First-principles data

## ordered Ga0.5Al0.5P (No. 156), -1.5% [0001] uniaxial strain
MACE-MPA-0 (machine-learned potential) results
strain energy Es: 2.486 meV per atom
σ_uniaxial (tensile > 0): -2.532 GPa

## wurtzite CdS (P63mc), -1% biaxial strain in the (0001) plane
DFT (PBE) results
strain energy Es: 1.525 meV per atom
mean in-plane normal stress in the tension-positive convention: -0.920 GPa